NbRh2Al3 (P4/mmm), -2% biaxial strain in the (001) plane / HSE (remark: doubtful: the k-mesh, or the interpolation on it, may be too coarse) / density of states within about 0.2 eV of the Fermi energy 0.305 states/eV per atom
BiVNbTi (#139), +1% (100) biaxial strain / r2SCAN+SOC / density of states within about 0.2 eV of the Fermi energy 0.713 states/eV per atom
In3AlN3As (Pm) / GGA-PBEsol / density of states within about 0.2 eV of the Fermi energy 0.169 states/eV per atom
Pt₂SrBaGe₆ (#38), uniaxial strain ε = -1.5% along [001] / r²SCAN / density of states within about 0.2 eV of the Fermi energy 0.318 states/eV per atom
B33 NiHf (#63) / GGA-PBEsol / density of states within about 0.2 eV of the Fermi energy 0.639 states/eV per atom / Fermi-surface average of v_F 3.262 10⁵ m/s / shear modulus (VRH average) 34.34 GPa / VRH-averaged elastic modulus E 96.33 GPa / Poisson's ratio (Voigt–Reuss–Hill average) 0.403 / longitudinal wave velocity of the polycrystalline aggregate 4.092 km/s
CoIrMnGe (#216), at 6 GPa / r²SCAN / density of states within about 0.2 eV of the Fermi energy 0.242 states/eV per atom / Fermi-surface average of v_F 6.386 10⁵ m/s / spin polarization P close to the Fermi level 88.03 % / maximum site-projected spin moment 3.505 μ_B
Ta3Au (Pm-3n), on the lattice of Hf3Au / rSCAN / density of states within about 0.2 eV of the Fermi energy 1.375 states/eV per atom
Pt2Cu5Ni (I4/mmm), +1% biaxial strain in the (100) plane / r2SCAN+SOC (remark: doubtful: the average over energy may be far from the value at the Fermi level itself, and can even change the other way) / density of states within about 0.2 eV of the Fermi energy 0.694 states/eV per atom
SrYIr4 (F-43m) / r²SCAN / density of states within about 0.2 eV of the Fermi energy 0.881 states/eV per atom / shear modulus (VRH average) 64.22 GPa / VRH-averaged elastic modulus E 172.9 GPa / single-crystal elastic constant C11 257.4 GPa / single-crystal elastic constant C12 152.1 GPa / single-crystal elastic constant C44 73.35 GPa
PdV₂ (#69) / GGA-PBEsol / density of states within about 0.2 eV of the Fermi energy 1.014 states/eV per atom / Fermi-surface average of v_F 3.087 10⁵ m/s / shear modulus (VRH average) 61.55 GPa / VRH-averaged elastic modulus E 168.4 GPa / free-carrier plasma energy averaged over all directions 4.979 eV / mean ρ_0 × λ over crystal directions 7.685 10⁻¹⁶ Ω m²
Cu₄CdO₅ (#119) / r²SCAN / density of states within about 0.2 eV of the Fermi energy 0.989 states/eV per atom
Ta₂W₃C₅ (#187), constrained to the W₃Mo₂C₅ lattice / r2SCAN+SOC / density of states within about 0.2 eV of the Fermi energy 0.377 states/eV per atom
Zn2Sn (Fm-3m) / HSE / density of states within about 0.2 eV of the Fermi energy 0.210 states/eV per atom / Fermi-surface average of v_F 12.35 10⁵ m/s / shear modulus (VRH average) 9.15 GPa / VRH-averaged elastic modulus E 25.95 GPa / single-crystal elastic constant C11 58.65 GPa / single-crystal elastic constant C12 49.45 GPa
TiMoSi2 (Pmn21) / r²SCAN (remark: doubtful: the average over energy may be far from the value at the Fermi level itself, and can even change the other way) / density of states within about 0.2 eV of the Fermi energy 0.443 states/eV per atom
Zn₃V (#63) / r2SCAN+D3(BJ)-ATM / density of states within about 0.2 eV of the Fermi energy 0.419 states/eV per atom / spin polarization P close to the Fermi level -47.19 % / maximum site-projected spin moment 1.051 μ_B / total energy with respect to the Pm3̄m structure 96.59 meV/atom
Al₃Cu₃Ni₂ (#189) / SCAN+rVV10 / density of states within about 0.2 eV of the Fermi energy 0.300 states/eV per atom
ZrHfCN (#31) / BEEF-vdW / density of states within about 0.2 eV of the Fermi energy 0.238 states/eV per atom
GaCuNb₄ (#97) / LDA / density of states within about 0.2 eV of the Fermi energy 0.840 states/eV per atom
PbHfS₃Te (#156) / r2SCAN+rVV10 / density of states within about 0.2 eV of the Fermi energy 0.374 states/eV per atom
Zn₂YSi (#38), constrained to the YZn₂Ga lattice / HSE / density of states within about 0.2 eV of the Fermi energy 0.260 states/eV per atom
Al₄Ga₃Ba (#123) / vdW-DF-cx / density of states within about 0.2 eV of the Fermi energy 0.230 states/eV per atom
NiNb₂ (#140) / AM05 / density of states within about 0.2 eV of the Fermi energy 1.180 states/eV per atom
Ni₂La₂O₃N (#69) / r²SCAN / density of states within about 0.2 eV of the Fermi energy 0.260 states/eV per atom / spin polarization P close to the Fermi level -50.77 % / maximum site-projected spin moment 0.700 μ_B
Al₄Ga₃Zn (#44) / vdW-DF2 / density of states within about 0.2 eV of the Fermi energy 0.350 states/eV per atom